crystal & symmetry & theory & remark & average volume per atom [Å^3/atom] \\
\hline
Cu2Cd2N & P4/mmm & DFT-PBEsol & doubtful: it relaxed to a cell whose proportions differ from the given one's by over 8% & 14.8 \\